triclinic Ge3Si11C2 in P1, No. 1, neutral Si vacancy (V_Si) (site 6 of 11), 32-atom supercell, referenced to the pure elements by SevenNet-0 (machine-learned potential) => E_f 0.7 eV
cubic CrRh3 in Pm-3m, No. 221, substitutional Ti on the Cr site (Ti_Cr), 1 out of 8 by DFT (r2SCAN) => electronic DOS in a window of about ±0.4 eV centered on the Fermi energy 0.965 states/eV per atom, spin polarization ratio near the Fermi energy 23.71 %, total spin magnetic moment of the cell 12.26 μB, maximum local spin moment 2.949 μB
orthorhombic Ba2MgAg3Sn4 in C222, No. 21, substitutional Al on the Sn site (Al_Sn) (site 1 of 3), 1 out of 12 by hybrid DFT (HSE06) => electronic DOS in a window of about ±0.4 eV centered on the Fermi energy 0.362 states/eV per atom
tetragonal YTi2Ir2(100) surface in I4/mmm, No. 139, film thickness 4.2 Å by DFT-PBEsol => electronic DOS in a window of about ±0.2 eV centered on the Fermi energy 1.123 states/eV per atom
tetragonal Mg4In2N(110) surface in I4_1/amd, No. 141, film thickness 4.6 Å by DFT (LDA) (remark: doubtful: it includes the strain energy of another functional's geometry) => surface energy γ 1.0 J/m²
tetragonal Ba3Hf2O7 in I4/mmm, No. 139, substitutional Sc on the Hf site (Sc_Hf), 1 out of 4 by MS-PBEl (remark: doubtful: the cell isn't fully relaxed) => total spin magnetic moment of the cell 1 μB, maximum local spin moment 0.223 μB
MnAu2Zn in Fm-3m, (110) surface, 8.9 Å film by hybrid DFT (HSE06) (remark: doubtful: it includes the strain energy of another functional's geometry) => surface energy γ 0.9 J/m²
rhombohedral KNaSrCaBr6 in R3, No. 146 by PET-OMAD-S (machine-learned potential) => c44 8.99 GPa, maximum phonon frequency at Γ (simulation cell) 186.6 cm-1, excess enthalpy over a mechanical mixture of R3 KNaSr2Br6 and R3 KNaCa2Br6 2.453 meV per atom, ν (Hill average) 0.351, isotropic aggregate V_P 2.972 km/s, S-wave velocity of the polycrystalline material 1.425 km/s
tetragonal NpSi3 in P4/mmm, No. 123, neutral Si vacancy (V_Si) (site 2 of 2), supercell size: 32 atoms, chemical potential limit: Si-rich by DFT-PBEsol => E_f 2.0 eV
monoclinic Sr4Mg3Zn2 in C2/m, No. 12 by DFT-PBEsol => E_form -0.1 eV per atom
L1₁-ordered PtCu, substitutional Au on the Pt site (Au_Pt), 1 out of 16 by r2SCAN+SOC (remark: doubtful: it includes the strain energy of another functional's geometry) => energy of substitution 0.4 eV
CsCrSe2 in R-3m, Sb substituting for Se, 1 in 14 by DFT-PBEsol => energy of substitution 2.2 eV